According to r2SCAN, Ag3Pt (space group P4/mmm, No. 123) has a V/N of 17 Å³/atom.
At the r²SCAN+SOC level, In4Sc3Si2 (space group P-62m, No. 189) shows an electronic density of states near the Fermi level (within about 0.2 eV) of 0.498 states/eV per atom.
According to PET-OMAD-S (machine-learned potential), antiperovskite TlSc3C has a V/N of 18 Å³/atom.
According to PET-OMat-S (machine-learned potential), Ru3Al5 (space group P4mm) has an E_f of -0.3 eV/atom.